Simulation summary

compound & symmetry & theory & result \\
\hline
BaZrF6 (barium zirconium fluoride) & #14 & DFT (r2SCAN) & effective mass of electrons along the crystallographic b axis 4.2 mₑ; electron effective mass me* at 16° from c 8.4 mₑ; electron effective mass m* along a direction tilted 16° from the reciprocal axis a* 22 mₑ \\
K2CaNpTe4 (potassium calcium neptunium telluride) & #10 & r²SCAN+rVV10 & effective mass of electrons along the crystallographic b axis 6.2 mₑ; electron effective mass in a direction tilted 4 degrees from the a axis 6.5 mₑ \\
KOsOF4 & #12 & DFT (r2SCAN) & electron effective mass in a direction tilted 3 degrees from the a axis 14 mₑ; effective mass of electrons at an angle of 3° to the normal of the ab plane 27 mₑ; effective mass of electrons along the crystallographic b axis 48 mₑ \\
Cs3AcU2Se6 (cesium actinium uranium selenide) & #12 & r²SCAN+rVV10 & electron effective mass in a direction tilted 8 degrees from the a axis 0.36 mₑ; effective mass of electrons along the crystallographic b axis 0.37 mₑ; effective mass of electrons at an angle of 8° to the normal of the ab plane 0.61 mₑ \\